Computed values

Task: estimate the DFT-r2SCAN result for NiPt5Al2 (space group I4/mmm).
Answer: bulk modulus 237 GPa

Q: What does EAM (force field) give for Ti2AgAl3 (space group P3m1)?
A: The bulk modulus is 81 GPa.

Task: estimate the MACE-MPA-0 (machine-learned potential) result for BaScCuSe3 (space group Cmcm, No. 63).
Answer: bulk modulus 46 GPa

Q: What does PET-OMat-S (machine-learned potential) give for In4AlP3Sb2 (space group I-4m2, No. 119)?
A: The bulk modulus is 50 GPa.

Task: estimate the PET-MAD-S 1.6 (machine-learned potential) result for K2MgZrSe2S2 (space group P2/m, No. 10).
Answer: bulk modulus 47 GPa

Q: What does DFT-PBEsol give for Ca2Mn2VO8 (space group C2, No. 5)?
A: The bulk modulus is 136 GPa.

Q: What does PET-OMat-S (machine-learned potential) give for Ni4Cu5 (space group I4/mmm, No. 139)?
A: The bulk modulus is 171 GPa.

Q: What does SevenNet-0 (machine-learned potential) give for Fe6SiGe2 (space group P-62m, No. 189)?
A: The bulk modulus is 141 GPa.

Q: What does PET-OMat-S (machine-learned potential) give for Fe2Bi3SbF16 (space group Cm, No. 8)?
A: The bulk modulus is 44 GPa.

Task: estimate the MACE-MPA-0 (machine-learned potential) result for NbNiSn (space group F-43m, No. 216).
Answer: bulk modulus 168 GPa

Q: What does DFT-r2SCAN give for Ga3SiCP3 (space group Pm)?
A: The bulk modulus is 107 GPa.

Task: estimate the DFT-PBEsol result for Mg2CdHgTe4 (space group P3m1, No. 156).
Answer: bulk modulus 39 GPa

Task: estimate the PET-OMat-S (machine-learned potential) result for Y3Au2Ge4 (space group C2/m, No. 12).
Answer: bulk modulus 82 GPa

Task: estimate the DFT-PBEsol result for ZrMn2B2 (space group I4/mmm, No. 139).
Answer: bulk modulus 248 GPa

Task: estimate the SevenNet-0 (machine-learned potential) result for Y2Cr2CSi2 (space group C2/m, No. 12).
Answer: bulk modulus 119 GPa

Task: estimate the MACE-MPA-0 (machine-learned potential) result for Al3Sb2As (space group Cmcm, No. 63).
Answer: bulk modulus 57 GPa